DFT results

DFT-LDA run on rutile-structured TiO₂ with 2 aluminum substituted for titanium and 1 missing oxygen atom per 8 formula units, lowest arrangement found, (101) film at -1% biaxial strain, space group P1, the ideal rutile cell's axes, single domain at 0 K and fixed strain (remark: the same calculation in r2SCAN+rVV10 missed its lab check; r2SCAN+rVV10 missed a lab check of how strain shifts anatase's soft mode; undoped rutile TiO2 comes out much too soft) finished: out-of-plane polarization change ΔP⊥ under a field of 1 MV/cm applied in the softer sense = 5.06 μC/cm2, capacitive energy density at 1 MV/cm (E ⊥ film plane, softer bias direction) = 2.53 J/cm³